Computed values

Compound	Space group	Case	Functional	Calculated band gap Eg [eV]
tetragonal WNi8	I4/mmm	+2.4% uniaxial deformation along [100]	optB88-vdW	0.0